Q: What does HSE06 hybrid DFT give for the (Vac(Zr)–Ta(Zr)) defect complex in monoclinic zirconium(IV) oxide (P21/c) (remark: shallow levels aren't counted)?
A: The most negative stable charge state is -3 e.

Q: What does HSE06 hybrid DFT give for a vacancy of Si next to interstitial H in alpha-quartz SiO2 (P3221) (remark: v_Si–H_i(-3) may not be converged; shallow levels aren't counted)?
A: The most negative stable charge state is -3 e.

Task: estimate the HSE06 hybrid DFT result for the (Ti(Hf)–Sr(Hf)) defect complex in polar orthorhombic hafnium(IV) oxide (Pca21) (remark: shallow levels aren't counted).
Answer: most negative stable charge state -4 e

Task: estimate the HSE06 hybrid DFT result for the (Zr(Al)–B(Al)) defect complex in wurtzite aluminium nitride (P63mc) (remark: some electrons of B_Al–Zr_Al(-2) may be the host's own; shallow levels aren't counted).
Answer: most negative stable charge state -2 e

Q: What does HSE06 hybrid DFT give for the (C(O)–Al(Ga)) defect complex in β-gallium sesquioxide (remark: shallow levels aren't counted)?
A: The most negative stable charge state is -2 e.

Q: What does HSE06 hybrid DFT give for the (Vac(Si)–P(Si)) defect complex in β-trisilicon tetranitride (P63/m) (remark: P_Si–v_Si(-5) may not be converged; P_Si–v_Si can rearrange into a lower defect; shallow levels aren't counted)?
A: The most negative stable charge state is -5 e.

Task: estimate the HSE06 hybrid DFT result for the (H(i)–Vac(Si)) defect complex in 3C-carborundum (F-43m) (remark: v_Si–H_i can rearrange into a lower defect; shallow levels aren't counted).
Answer: most negative stable charge state -1 e

Q: What does HSE06 hybrid DFT give for the (Hf(La)–Ge(La)) defect complex in hexagonal lanthanum sesquioxide (P-3m1) (remark: the host may rearrange around Ge_La–Hf_La(-2); shallow levels aren't counted)?
A: The most negative stable charge state is -2 e.

Q: What does HSE06 hybrid DFT give for the (Si(Hf)–F(O)) defect complex in HfZrO4 (hafnium zirconate) (Pc) (chemically ordered alloy) (remark: some electrons of F_O–Si_Hf(-5) may be the host's own; F_O–Si_Hf(-5) may not be converged; shallow levels aren't counted)?
A: The most negative stable charge state is -5 e.

Task: estimate the HSE06 hybrid DFT result for Ti on Hf's site next to a vacancy of Si in HfSiO4 (I41/amd) (remark: the host may rearrange around Ti_Hf–v_Si(-5); Ti_Hf–v_Si(-5) may not be converged; Ti_Hf–v_Si can rearrange into a lower defect; shallow levels aren't counted).
Answer: most negative stable charge state -5 e

Q: What does HSE06 hybrid DFT give for the (Vac(O)–Vac(O)) defect complex in rutile titanium(IV) oxide (P42/mnm) (remark: sensitive to the host's soft mode; shallow levels aren't counted)?
A: The most negative stable charge state is 0 e.